First-principles data

AuAs3 (I-42d), (110) surface
functional: r²SCAN+rVV10
surface energy: 0.47 J/m2

HfNbMn4 (P63mc), (11-22) surface
functional: DFT-PBEsol
surface energy: 3.05 J/m2

Ti2Fe3Al (20-21) (#194)
functional: DFT (r2SCAN)
surface energy: 2.49 J/m2

CsCuHfS3 (210) (#62)
functional: DFT (r2SCAN)
surface energy: 0.44 J/m2

Fe2RuPd (111) (#225)
functional: DFT (r2SCAN)
surface energy: 2.37 J/m2

Li3Be2(PO4)F4 (100) (#81)
functional: DFT (r2SCAN)
surface energy: 0.75 J/m2

Sc3HfH8 (221) (#221)
functional: DFT (r2SCAN)
surface energy: 1.35 J/m2

MgB12H9 (010) (#1)
functional: DFT (r2SCAN)
remark: may be polar
surface energy: 0.62 J/m2

wurtzite MgTe (10-10)
functional: r²SCAN+rVV10
surface energy: 0.43 J/m2

pyrochlore Cd2Ru2O7 (211)
functional: DFT (r2SCAN)
surface energy: 1.42 J/m2

GaTi2TaO8 (11-1) (#13)
functional: DFT (r2SCAN)
surface energy: 1.16 J/m2

orthorhombic Mn2B (013)
functional: DFT (r2SCAN)
surface energy: 2.61 J/m2